Simulation summary

We ran r2SCAN on Tb2CTe (P63/mmc) (remark: without scattering by electrons; metallic, and in good metals electrons carry most of the heat; the lattice part leaves out scattering by electrons, so may be too high) and found that its a-axis lattice thermal conductivity at 300 K (r2SCAN, phonon BTE) is 5.69 W/m-K, its component of the lattice thermal conductivity tensor along b at 300 K (DFT-r2SCAN, BTE) is 5.69 W/m-K, its κL,c(300 K) from DFT (r2SCAN) + phonon BTE is 5.42 W/m-K, its κL (avg., isotopically pure, 300 K, r2SCAN-BTE) is 5.73 W/m-K and its max. principal κL (300 K, BTE, r2SCAN) is 5.69 W/m-K.

We ran r2SCAN+rVV10 on ThBa3Te7 (Imm2) and found that its a-axis lattice thermal conductivity at 300 K (r2SCAN, phonon BTE) is 0.80 W/m-K, its component of the lattice thermal conductivity tensor along b at 300 K (DFT-r2SCAN, BTE) is 0.58 W/m-K, its κL,c(300 K) from DFT (r2SCAN) + phonon BTE is 0.65 W/m-K, its phonon MFP at 50% of cumulative κL at 300 K from the Boltzmann transport equation with r2SCAN is 12.6 nm, its κL (avg., isotopically pure, 300 K, r2SCAN-BTE) is 0.68 W/m-K and its τ_4ph⁻¹/τ_tot⁻¹ for heat-carrying modes (r2SCAN-BTE, T = 300 K) is 12.5 %.

We ran r2SCAN on MoYN2 (Pnma) (remark: without scattering by electrons; metallic, and in good metals electrons carry most of the heat; the lattice part leaves out scattering by electrons, so may be too high) and found that its a-axis lattice thermal conductivity at 300 K (r2SCAN, phonon BTE) is 21.26 W/m-K, its component of the lattice thermal conductivity tensor along b at 300 K (DFT-r2SCAN, BTE) is 32.93 W/m-K, its κL,c(300 K) from DFT (r2SCAN) + phonon BTE is 18.65 W/m-K, its κL (avg., isotopically pure, 300 K, r2SCAN-BTE) is 25.70 W/m-K and its max. principal κL (300 K, BTE, r2SCAN) is 32.93 W/m-K.

When 1T-GeS2 (P-3m1) is calculated with r2SCAN+rVV10, the a-axis lattice thermal conductivity at 300 K (r2SCAN, phonon BTE) is 12.12 W/m-K, the component of the lattice thermal conductivity tensor along b at 300 K (DFT-r2SCAN, BTE) is 12.12 W/m-K, the κL,c(300 K) from DFT (r2SCAN) + phonon BTE is 2.10 W/m-K, the phonon MFP at 50% of cumulative κL at 300 K from the Boltzmann transport equation with r2SCAN is 31.2 nm, the κL (avg., isotopically pure, 300 K, r2SCAN-BTE) is 8.90 W/m-K and the τ_4ph⁻¹/τ_tot⁻¹ for heat-carrying modes (r2SCAN-BTE, T = 300 K) is 3.7 %.

We ran r2SCAN on Zn2HgMgSe4 (I-42m) and found that its a-axis lattice thermal conductivity at 300 K (r2SCAN, phonon BTE) is 2.85 W/m-K, its component of the lattice thermal conductivity tensor along b at 300 K (DFT-r2SCAN, BTE) is 2.85 W/m-K, its κL,c(300 K) from DFT (r2SCAN) + phonon BTE is 2.36 W/m-K, its phonon MFP at 50% of cumulative κL at 300 K from the Boltzmann transport equation with r2SCAN is 38.5 nm, its κL (avg., isotopically pure, 300 K, r2SCAN-BTE) is 2.74 W/m-K and its τ_4ph⁻¹/τ_tot⁻¹ for heat-carrying modes (r2SCAN-BTE, T = 300 K) is 21.6 %.

We ran r2SCAN+rVV10 on IrSnCuS4 (Imma) and found that its a-axis lattice thermal conductivity at 300 K (r2SCAN, phonon BTE) is 9.04 W/m-K, its component of the lattice thermal conductivity tensor along b at 300 K (DFT-r2SCAN, BTE) is 10.67 W/m-K, its κL,c(300 K) from DFT (r2SCAN) + phonon BTE is 9.18 W/m-K, its phonon MFP at 50% of cumulative κL at 300 K from the Boltzmann transport equation with r2SCAN is 110.4 nm, its κL (avg., isotopically pure, 300 K, r2SCAN-BTE) is 9.79 W/m-K and its τ_4ph⁻¹/τ_tot⁻¹ for heat-carrying modes (r2SCAN-BTE, T = 300 K) is 11.1 %.

When CdMg2O3 (P-3m1) is calculated with r2SCAN+rVV10, the a-axis lattice thermal conductivity at 300 K (r2SCAN, phonon BTE) is 12.65 W/m-K, the component of the lattice thermal conductivity tensor along b at 300 K (DFT-r2SCAN, BTE) is 12.65 W/m-K, the κL,c(300 K) from DFT (r2SCAN) + phonon BTE is 8.71 W/m-K, the phonon MFP at 50% of cumulative κL at 300 K from the Boltzmann transport equation with r2SCAN is 15.7 nm, the κL (avg., isotopically pure, 300 K, r2SCAN-BTE) is 11.74 W/m-K and the τ_4ph⁻¹/τ_tot⁻¹ for heat-carrying modes (r2SCAN-BTE, T = 300 K) is 7.1 %.

We ran r2SCAN on ZnCdMg2Se4 (I-42m) and found that its a-axis lattice thermal conductivity at 300 K (r2SCAN, phonon BTE) is 8.12 W/m-K, its component of the lattice thermal conductivity tensor along b at 300 K (DFT-r2SCAN, BTE) is 8.12 W/m-K, its κL,c(300 K) from DFT (r2SCAN) + phonon BTE is 6.60 W/m-K, its phonon MFP at 50% of cumulative κL at 300 K from the Boltzmann transport equation with r2SCAN is 119.6 nm, its κL (avg., isotopically pure, 300 K, r2SCAN-BTE) is 7.91 W/m-K and its τ_4ph⁻¹/τ_tot⁻¹ for heat-carrying modes (r2SCAN-BTE, T = 300 K) is 15.6 %.

We ran r2SCAN+rVV10 on TaBa3As3O (Pnma) and found that its a-axis lattice thermal conductivity at 300 K (r2SCAN, phonon BTE) is 2.63 W/m-K, its component of the lattice thermal conductivity tensor along b at 300 K (DFT-r2SCAN, BTE) is 2.23 W/m-K, its κL,c(300 K) from DFT (r2SCAN) + phonon BTE is 1.13 W/m-K, its phonon MFP at 50% of cumulative κL at 300 K from the Boltzmann transport equation with r2SCAN is 22.6 nm, its κL (avg., isotopically pure, 300 K, r2SCAN-BTE) is 2.03 W/m-K and its τ_4ph⁻¹/τ_tot⁻¹ for heat-carrying modes (r2SCAN-BTE, T = 300 K) is 5.8 %.

We ran r2SCAN on In2Ag2SeS3 (C2) and found that its a-axis lattice thermal conductivity at 300 K (r2SCAN, phonon BTE) is 0.77 W/m-K, its component of the lattice thermal conductivity tensor along b at 300 K (DFT-r2SCAN, BTE) is 0.69 W/m-K, its κL,c(300 K) from DFT (r2SCAN) + phonon BTE is 0.86 W/m-K, its phonon MFP at 50% of cumulative κL at 300 K from the Boltzmann transport equation with r2SCAN is 18.9 nm, its κL (avg., isotopically pure, 300 K, r2SCAN-BTE) is 0.81 W/m-K and its τ_4ph⁻¹/τ_tot⁻¹ for heat-carrying modes (r2SCAN-BTE, T = 300 K) is 32.2 %.

When alpha-Ga4GeO8 is calculated with r2SCAN, the a-axis lattice thermal conductivity at 300 K (r2SCAN, phonon BTE) is 9.38 W/m-K, the component of the lattice thermal conductivity tensor along b at 300 K (DFT-r2SCAN, BTE) is 22.60 W/m-K, the κL,c(300 K) from DFT (r2SCAN) + phonon BTE is 12.32 W/m-K, the phonon MFP at 50% of cumulative κL at 300 K from the Boltzmann transport equation with r2SCAN is 55.8 nm, the κL (avg., isotopically pure, 300 K, r2SCAN-BTE) is 15.24 W/m-K and the τ_4ph⁻¹/τ_tot⁻¹ for heat-carrying modes (r2SCAN-BTE, T = 300 K) is 4.2 %.

When LaGeH (Cmcm) is calculated with r2SCAN (remark: without scattering by electrons; metallic, and in good metals electrons carry most of the heat; the lattice part leaves out scattering by electrons, so may be too high), the a-axis lattice thermal conductivity at 300 K (r2SCAN, phonon BTE) is 11.83 W/m-K, the component of the lattice thermal conductivity tensor along b at 300 K (DFT-r2SCAN, BTE) is 6.97 W/m-K, the κL,c(300 K) from DFT (r2SCAN) + phonon BTE is 15.85 W/m-K, the κL (avg., isotopically pure, 300 K, r2SCAN-BTE) is 12.29 W/m-K and the max. principal κL (300 K, BTE, r2SCAN) is 15.85 W/m-K.

We ran r2SCAN on Pt2Sm5Te2 (Cmce) (remark: without scattering by electrons; metallic, and in good metals electrons carry most of the heat; the lattice part leaves out scattering by electrons, so may be too high) and found that its a-axis lattice thermal conductivity at 300 K (r2SCAN, phonon BTE) is 0.76 W/m-K, its component of the lattice thermal conductivity tensor along b at 300 K (DFT-r2SCAN, BTE) is 0.82 W/m-K, its κL,c(300 K) from DFT (r2SCAN) + phonon BTE is 0.84 W/m-K, its κL (avg., isotopically pure, 300 K, r2SCAN-BTE) is 0.81 W/m-K and its max. principal κL (300 K, BTE, r2SCAN) is 0.84 W/m-K.

When SnGa4Sb2Te (I-42m) is calculated with r2SCAN+rVV10, the a-axis lattice thermal conductivity at 300 K (r2SCAN, phonon BTE) is 14.89 W/m-K, the component of the lattice thermal conductivity tensor along b at 300 K (DFT-r2SCAN, BTE) is 14.89 W/m-K, the κL,c(300 K) from DFT (r2SCAN) + phonon BTE is 13.39 W/m-K, the phonon MFP at 50% of cumulative κL at 300 K from the Boltzmann transport equation with r2SCAN is 192.9 nm, the κL (avg., isotopically pure, 300 K, r2SCAN-BTE) is 14.65 W/m-K and the τ_4ph⁻¹/τ_tot⁻¹ for heat-carrying modes (r2SCAN-BTE, T = 300 K) is 13.0 %.

When CaGe4O9 (C2) is calculated with r2SCAN, the a-axis lattice thermal conductivity at 300 K (r2SCAN, phonon BTE) is 4.15 W/m-K, the component of the lattice thermal conductivity tensor along b at 300 K (DFT-r2SCAN, BTE) is 3.14 W/m-K, the κL,c(300 K) from DFT (r2SCAN) + phonon BTE is 7.67 W/m-K, the phonon MFP at 50% of cumulative κL at 300 K from the Boltzmann transport equation with r2SCAN is 24.4 nm, the κL (avg., isotopically pure, 300 K, r2SCAN-BTE) is 4.78 W/m-K and the τ_4ph⁻¹/τ_tot⁻¹ for heat-carrying modes (r2SCAN-BTE, T = 300 K) is 5.3 %.

When Ga2Sr2S5 (P-3m1) is calculated with r2SCAN+rVV10, the a-axis lattice thermal conductivity at 300 K (r2SCAN, phonon BTE) is 6.76 W/m-K, the component of the lattice thermal conductivity tensor along b at 300 K (DFT-r2SCAN, BTE) is 6.76 W/m-K, the κL,c(300 K) from DFT (r2SCAN) + phonon BTE is 1.37 W/m-K, the phonon MFP at 50% of cumulative κL at 300 K from the Boltzmann transport equation with r2SCAN is 26.9 nm, the κL (avg., isotopically pure, 300 K, r2SCAN-BTE) is 5.01 W/m-K and the τ_4ph⁻¹/τ_tot⁻¹ for heat-carrying modes (r2SCAN-BTE, T = 300 K) is 8.5 %.

When GaInCuAgTe4 (I-4) is calculated with r2SCAN, the a-axis lattice thermal conductivity at 300 K (r2SCAN, phonon BTE) is 3.67 W/m-K, the component of the lattice thermal conductivity tensor along b at 300 K (DFT-r2SCAN, BTE) is 3.67 W/m-K, the κL,c(300 K) from DFT (r2SCAN) + phonon BTE is 3.44 W/m-K, the phonon MFP at 50% of cumulative κL at 300 K from the Boltzmann transport equation with r2SCAN is 124.0 nm, the κL (avg., isotopically pure, 300 K, r2SCAN-BTE) is 3.61 W/m-K and the τ_4ph⁻¹/τ_tot⁻¹ for heat-carrying modes (r2SCAN-BTE, T = 300 K) is 19.5 %.

When open-framework Si (Si24) is calculated with r2SCAN, the a-axis lattice thermal conductivity at 300 K (r2SCAN, phonon BTE) is 92.00 W/m-K, the component of the lattice thermal conductivity tensor along b at 300 K (DFT-r2SCAN, BTE) is 65.42 W/m-K, the κL,c(300 K) from DFT (r2SCAN) + phonon BTE is 35.68 W/m-K, the phonon MFP at 50% of cumulative κL at 300 K from the Boltzmann transport equation with r2SCAN is 308.7 nm, the κL (avg., isotopically pure, 300 K, r2SCAN-BTE) is 67.08 W/m-K and the τ_4ph⁻¹/τ_tot⁻¹ for heat-carrying modes (r2SCAN-BTE, T = 300 K) is 7.0 %. In the lab, Si (diamond, Fd-3m) shows a thermal conductivity of 150 W/(m K).

When RuTeSe (P213) is calculated with r2SCAN+rVV10, the a-axis lattice thermal conductivity at 300 K (r2SCAN, phonon BTE) is 16.89 W/m-K, the component of the lattice thermal conductivity tensor along b at 300 K (DFT-r2SCAN, BTE) is 16.89 W/m-K, the κL,c(300 K) from DFT (r2SCAN) + phonon BTE is 16.89 W/m-K, the phonon MFP at 50% of cumulative κL at 300 K from the Boltzmann transport equation with r2SCAN is 73.7 nm, the κL (avg., isotopically pure, 300 K, r2SCAN-BTE) is 18.92 W/m-K and the τ_4ph⁻¹/τ_tot⁻¹ for heat-carrying modes (r2SCAN-BTE, T = 300 K) is 3.3 %.

When ZnMg4Se5 (R3m) is calculated with r2SCAN, the a-axis lattice thermal conductivity at 300 K (r2SCAN, phonon BTE) is 15.36 W/m-K, the component of the lattice thermal conductivity tensor along b at 300 K (DFT-r2SCAN, BTE) is 15.36 W/m-K, the κL,c(300 K) from DFT (r2SCAN) + phonon BTE is 10.90 W/m-K, the phonon MFP at 50% of cumulative κL at 300 K from the Boltzmann transport equation with r2SCAN is 71.0 nm, the κL (avg., isotopically pure, 300 K, r2SCAN-BTE) is 14.83 W/m-K and the τ_4ph⁻¹/τ_tot⁻¹ for heat-carrying modes (r2SCAN-BTE, T = 300 K) is 15.4 %.

When Cd2Ge2AsP3 (C2) is calculated with r2SCAN, the a-axis lattice thermal conductivity at 300 K (r2SCAN, phonon BTE) is 10.45 W/m-K, the component of the lattice thermal conductivity tensor along b at 300 K (DFT-r2SCAN, BTE) is 9.90 W/m-K, the κL,c(300 K) from DFT (r2SCAN) + phonon BTE is 11.10 W/m-K, the phonon MFP at 50% of cumulative κL at 300 K from the Boltzmann transport equation with r2SCAN is 308.7 nm, the κL (avg., isotopically pure, 300 K, r2SCAN-BTE) is 10.80 W/m-K and the τ_4ph⁻¹/τ_tot⁻¹ for heat-carrying modes (r2SCAN-BTE, T = 300 K) is 10.8 %.

We ran r2SCAN on Zr2La2O7 pyrochlore and found that its a-axis lattice thermal conductivity at 300 K (r2SCAN, phonon BTE) is 2.35 W/m-K, its component of the lattice thermal conductivity tensor along b at 300 K (DFT-r2SCAN, BTE) is 2.35 W/m-K, its κL,c(300 K) from DFT (r2SCAN) + phonon BTE is 2.35 W/m-K, its phonon MFP at 50% of cumulative κL at 300 K from the Boltzmann transport equation with r2SCAN is 16.2 nm, its κL (avg., isotopically pure, 300 K, r2SCAN-BTE) is 2.35 W/m-K and its τ_4ph⁻¹/τ_tot⁻¹ for heat-carrying modes (r2SCAN-BTE, T = 300 K) is 14.0 %. Measurements on Zr2La2O7 (Fd-3m) find a thermal conductivity of 1.55 W/(m K) (pyrochlore, approximate, at elevated temperature up to about 800 C) and a thermal conductivity of 1.6 W/(m K) (pyrochlore, approximate).

We ran r2SCAN on ferroelectric NbLiO3 (R3c) and found that its a-axis lattice thermal conductivity at 300 K (r2SCAN, phonon BTE) is 4.08 W/m-K, its component of the lattice thermal conductivity tensor along b at 300 K (DFT-r2SCAN, BTE) is 4.08 W/m-K, its κL,c(300 K) from DFT (r2SCAN) + phonon BTE is 5.53 W/m-K, its phonon MFP at 50% of cumulative κL at 300 K from the Boltzmann transport equation with r2SCAN is 13.9 nm, its κL (avg., isotopically pure, 300 K, r2SCAN-BTE) is 4.57 W/m-K and its τ_4ph⁻¹/τ_tot⁻¹ for heat-carrying modes (r2SCAN-BTE, T = 300 K) is 7.5 %. In experiments on it, the thermal conductivity is 4.5 W/(m K) (single crystal, in the basal plane, 300 K) and the thermal conductivity is 4.4 W/(m K) (single crystal, along c, 300 K).

When Mg6SiO8 (Fm-3m) is calculated with r2SCAN, the a-axis lattice thermal conductivity at 300 K (r2SCAN, phonon BTE) is 16.98 W/m-K, the component of the lattice thermal conductivity tensor along b at 300 K (DFT-r2SCAN, BTE) is 16.98 W/m-K, the κL,c(300 K) from DFT (r2SCAN) + phonon BTE is 16.98 W/m-K, the phonon MFP at 50% of cumulative κL at 300 K from the Boltzmann transport equation with r2SCAN is 42.0 nm, the κL (avg., isotopically pure, 300 K, r2SCAN-BTE) is 17.54 W/m-K and the τ_4ph⁻¹/τ_tot⁻¹ for heat-carrying modes (r2SCAN-BTE, T = 300 K) is 3.3 %.

When GaMgAgTe3 (Cm) is calculated with r2SCAN, the a-axis lattice thermal conductivity at 300 K (r2SCAN, phonon BTE) is 1.95 W/m-K, the component of the lattice thermal conductivity tensor along b at 300 K (DFT-r2SCAN, BTE) is 2.69 W/m-K, the κL,c(300 K) from DFT (r2SCAN) + phonon BTE is 1.98 W/m-K, the phonon MFP at 50% of cumulative κL at 300 K from the Boltzmann transport equation with r2SCAN is 82.6 nm, the κL (avg., isotopically pure, 300 K, r2SCAN-BTE) is 2.22 W/m-K and the τ_4ph⁻¹/τ_tot⁻¹ for heat-carrying modes (r2SCAN-BTE, T = 300 K) is 24.6 %.

When chalcopyrite AlCuTe2 is calculated with r2SCAN, the a-axis lattice thermal conductivity at 300 K (r2SCAN, phonon BTE) is 9.90 W/m-K, the component of the lattice thermal conductivity tensor along b at 300 K (DFT-r2SCAN, BTE) is 9.90 W/m-K, the κL,c(300 K) from DFT (r2SCAN) + phonon BTE is 9.76 W/m-K, the phonon MFP at 50% of cumulative κL at 300 K from the Boltzmann transport equation with r2SCAN is 150.1 nm, the κL (avg., isotopically pure, 300 K, r2SCAN-BTE) is 10.08 W/m-K and the τ_4ph⁻¹/τ_tot⁻¹ for heat-carrying modes (r2SCAN-BTE, T = 300 K) is 16.0 %. Experiment gives AlCuTe2 (I-42d) a thermal conductivity of 0.032 W/(cm K) (chalcopyrite).

We ran r2SCAN on CdBa2Ge2O7 (P-421m) and found that its a-axis lattice thermal conductivity at 300 K (r2SCAN, phonon BTE) is 1.39 W/m-K, its component of the lattice thermal conductivity tensor along b at 300 K (DFT-r2SCAN, BTE) is 1.39 W/m-K, its κL,c(300 K) from DFT (r2SCAN) + phonon BTE is 1.15 W/m-K, its phonon MFP at 50% of cumulative κL at 300 K from the Boltzmann transport equation with r2SCAN is 17.6 nm, its κL (avg., isotopically pure, 300 K, r2SCAN-BTE) is 1.31 W/m-K and its τ_4ph⁻¹/τ_tot⁻¹ for heat-carrying modes (r2SCAN-BTE, T = 300 K) is 14.9 %.

We ran r2SCAN on monoclinic double perovskite HoSr2SbO6 and found that its a-axis lattice thermal conductivity at 300 K (r2SCAN, phonon BTE) is 3.42 W/m-K, its component of the lattice thermal conductivity tensor along b at 300 K (DFT-r2SCAN, BTE) is 3.45 W/m-K, its κL,c(300 K) from DFT (r2SCAN) + phonon BTE is 3.49 W/m-K, its phonon MFP at 50% of cumulative κL at 300 K from the Boltzmann transport equation with r2SCAN is 30.7 nm, its κL (avg., isotopically pure, 300 K, r2SCAN-BTE) is 3.52 W/m-K and its τ_4ph⁻¹/τ_tot⁻¹ for heat-carrying modes (r2SCAN-BTE, T = 300 K) is 10.0 %.

We ran r2SCAN on MgCaGe2O6 (C2/c) and found that its a-axis lattice thermal conductivity at 300 K (r2SCAN, phonon BTE) is 5.30 W/m-K, its component of the lattice thermal conductivity tensor along b at 300 K (DFT-r2SCAN, BTE) is 4.40 W/m-K, its κL,c(300 K) from DFT (r2SCAN) + phonon BTE is 7.18 W/m-K, its phonon MFP at 50% of cumulative κL at 300 K from the Boltzmann transport equation with r2SCAN is 26.1 nm, its κL (avg., isotopically pure, 300 K, r2SCAN-BTE) is 5.76 W/m-K and its τ_4ph⁻¹/τ_tot⁻¹ for heat-carrying modes (r2SCAN-BTE, T = 300 K) is 7.4 %.

We ran r2SCAN+rVV10 on Ga2GeTe (I-42d) and found that its a-axis lattice thermal conductivity at 300 K (r2SCAN, phonon BTE) is 11.06 W/m-K, its component of the lattice thermal conductivity tensor along b at 300 K (DFT-r2SCAN, BTE) is 11.06 W/m-K, its κL,c(300 K) from DFT (r2SCAN) + phonon BTE is 9.56 W/m-K, its phonon MFP at 50% of cumulative κL at 300 K from the Boltzmann transport equation with r2SCAN is 91.1 nm, its κL (avg., isotopically pure, 300 K, r2SCAN-BTE) is 10.89 W/m-K and its τ_4ph⁻¹/τ_tot⁻¹ for heat-carrying modes (r2SCAN-BTE, T = 300 K) is 10.9 %.

We ran r2SCAN+rVV10 on HgMg3Te4 (P-43m) and found that its a-axis lattice thermal conductivity at 300 K (r2SCAN, phonon BTE) is 2.26 W/m-K, its component of the lattice thermal conductivity tensor along b at 300 K (DFT-r2SCAN, BTE) is 2.26 W/m-K, its κL,c(300 K) from DFT (r2SCAN) + phonon BTE is 2.26 W/m-K, its phonon MFP at 50% of cumulative κL at 300 K from the Boltzmann transport equation with r2SCAN is 21.0 nm, its κL (avg., isotopically pure, 300 K, r2SCAN-BTE) is 2.31 W/m-K and its τ_4ph⁻¹/τ_tot⁻¹ for heat-carrying modes (r2SCAN-BTE, T = 300 K) is 26.2 %.

When Zn2SiTe4 (I-42m) is calculated with r2SCAN+rVV10, the a-axis lattice thermal conductivity at 300 K (r2SCAN, phonon BTE) is 4.73 W/m-K, the component of the lattice thermal conductivity tensor along b at 300 K (DFT-r2SCAN, BTE) is 4.73 W/m-K, the κL,c(300 K) from DFT (r2SCAN) + phonon BTE is 6.83 W/m-K, the phonon MFP at 50% of cumulative κL at 300 K from the Boltzmann transport equation with r2SCAN is 104.8 nm, the κL (avg., isotopically pure, 300 K, r2SCAN-BTE) is 5.55 W/m-K and the τ_4ph⁻¹/τ_tot⁻¹ for heat-carrying modes (r2SCAN-BTE, T = 300 K) is 9.0 %.